First-principles data

When orthorhombic Pb2BiTaO6 (space group Amm2, #38) (-0.75% (001) biaxial strain) is calculated with GGA-PBE, the average electron effective mass is 0.52 m_0.
We ran RPBE on RbCdF3 (space group Pm-3m) (-2.25% biaxial strain in the (110) plane) and found that its average electron effective mass is 0.45 m_0.
When a two-dimensional structure of thallium iodide (TlI) (biaxially strained in plane by +2%) is calculated with GGA-PBEsol, the average electron effective mass is 0.24 m_0.
We ran PBE+D3(BJ) on Janus SnSSe (-1% (0001) biaxial strain) and found that its average electron effective mass is 0.31 m_0.